First-principles data

- Au<sub>3</sub>S<sub>2</sub>Tl in C2/m, no. 12: DFT-r2SCAN density 9.322 g/cc, average nearest-neighbor distance 2.451 Å, lattice constant a 17.44 Å, b lattice parameter 4.450 Å, c-axis lattice parameter 8.291 Å, ∠(a, c) of the conventional cell 107.9 °
- BaSe in Fm-3m, on the lattice of BaTe: SevenNet-0 (machine-learned potential) c<sub>11</sub> -2.26 GPa, c<sub>12</sub> 0.96 GPa, c<sub>44</sub> -3.32 GPa
- Ba<sub>2</sub>O<sub>6</sub>PbZr in P4/mmm, no. 123: PET-OMat-S (machine-learned potential) average volume per atom 15.8 Å³ per atom
- GeSeSnTe in Pm, no. 6, +1.6% strain along [010], no Poisson relaxation: rev-vdW-DF2 strain-induced change in total energy 1.259 meV per atom, tension-positive uniaxial stress 1.000 GPa
- rutile titanium dioxide in P4<sub>2</sub>/mnm, no. 136: DFT-PBEsol (remark: doubtful) lowest zone-center optical phonon frequency (negative if imaginary) 83.65 cm⁻¹
- In2Al5As5Sb2 in R3m, +1% biaxial strain in the (0001) plane: DFT-PBE lattice constant a 4.289 Å, c-axis lattice parameter 72.36 Å, density 4.246 g/cc, average nearest-neighbor distance 2.531 Å, min. Sb–1NN distance 2.655 Å, longest center-to-vertex distance in the Sb coordination polyhedron 2.851 Å
- CHfN<sub>2</sub>Ti<sub>2</sub> in Imm2, no. 44, +1% uniaxial deformation along [100]: DFT-PBE DOS within ~0.2 eV of E<sub>F</sub> 0.364 states/eV per atom
- Ba2HfZrO6 in Fm-3m, -1% biaxial strain in the (001) plane: DFT-PBE CBM effective mass 0.46 m_0
- ordered Sn<sub>0.25</sub>Ge<sub>0.75</sub>O<sub>2</sub> in C2/m, no. 12, -0.5% uniaxial deformation along [001]: PET-OMat-S+D3(BJ) (machine-learned potential) strain-induced change in total energy 0.143 meV per atom, tension-positive uniaxial stress -0.843 GPa
- ordered Mg<sub>0.625</sub>Cd<sub>0.375</sub>S in P-4, no. 81, +1% uniaxial deformation along [100]: SevenNet-0 (machine-learned potential) strain-induced change in total energy 0.239 meV per atom, tension-positive uniaxial stress 0.317 GPa
- ordered W<sub>0.75</sub>Mo<sub>0.25</sub>O<sub>3</sub> in I4mm, no. 107, +0.8% uniaxial deformation along [001]: DFT-PBEsol average volume per atom 14.0 Å³ per atom
- ordered Mg<sub>0.25</sub>Cd<sub>0.75</sub> in P-6m2, no. 187: DFT-PBE DOS within ~0.2 eV of E<sub>F</sub> 0.358 states/eV per atom, modulus of rigidity (Hill average) 9.11 GPa, modulus of elasticity (Hill average) 25.49 GPa, c<sub>11</sub> 50.70 GPa, c<sub>12</sub> 34.15 GPa, c<sub>13</sub> 36.65 GPa; vs experiment: Mg0.25Cd0.75 (P63/mmc): shear modulus = 11 GPa (Voigt average from measured stiffnesses)
- LaScB2O6 in R-3, +1.5% uniaxial strain along [11-20]: vdW-DF-C09 strain-induced change in total energy 1.266 meV per atom, tension-positive uniaxial stress 2.391 GPa
- W3MoS8 in Imm2, -2% biaxial strain in the (010) plane: DFT-r2SCAN (remark: doubtful) CBM effective mass 0.47 m_0
- Al<sub>3</sub>N<sub>7</sub>Sc<sub>2</sub>Y<sub>2</sub> in R-3m, no. 166, (0001) biaxial strain, ε = +1.2%: DFT-PBE strain-induced change in total energy 4.282 meV per atom, mean in-plane normal stress in the tension-positive convention 5.217 GPa
- Ge<sub>2</sub>NiPd in Pmn2<sub>1</sub>, no. 31: DFT-r2SCAN lattice constant a 3.520 Å, b lattice parameter 5.557 Å, c-axis lattice parameter 6.053 Å, density 8.705 g/cc, average nearest-neighbor distance 2.413 Å, min. Ni–1NN distance 2.425 Å
- CMoNTi in P3m1, no. 156, (10-10) biaxial strain, ε = -2.4%: PET-OMAD-S (machine-learned potential) average volume per atom 9.7 Å³ per atom
- GaIr<sub>4</sub>Sr<sub>2</sub>Zr<sub>2</sub> in C2/m, no. 12: DFT-PBE DOS within ~0.2 eV of E<sub>F</sub> 0.589 states/eV per atom
- Sb2Se2Te in R-3m, +2% biaxial strain in the (0001) plane: r²SCAN+rVV10 calculated band gap 0.25 eV
- L12-ordered Fe<sub>3</sub>Pt, 3 GPa: DFT-PBE (remark: without LO-TO splitting) ω<sub>max</sub>(Γ) 280 cm⁻¹
- ordered Hg<sub>0.5</sub>Zn<sub>0.5</sub>Te in P3m1, no. 156, (0001) biaxial strain, ε = +1.5%: DFT (LDA) average volume per atom 31.4 Å³ per atom
- Si<sub>4</sub>TiW in F222, no. 22, (001) biaxial strain, ε = +1.6%: DFT-PBEsol lattice constant a 4.728 Å, b lattice parameter 8.325 Å, c-axis lattice parameter 8.464 Å, density 6.860 g/cc, average nearest-neighbor distance 2.500 Å, min. Ti–1NN distance 2.540 Å
- CPbPtSn in P3m1, no. 156: DFT-PBEsol DOS within ~0.2 eV of E<sub>F</sub> 0.514 states/eV per atom
- S<sub>2</sub>Se<sub>2</sub>SnZr in C2, no. 5, +1.5% uniaxial deformation along [010]: DFT-PBE average volume per atom 33.1 Å³ per atom